Calculated properties

GeMg2PtSr [I4mm, no. 107] by SG4 -> calculated band gap 0.0 eV
Al5Ti2Zr [C2/m, no. 12] by DFT (r2SCAN) -> density of states within about 0.4 eV of the Fermi level 0.483 states/eV per atom